First-principles data

HSE06 run on NiLaSiN (#129) finished: calculated band gap Eg = 0.00 eV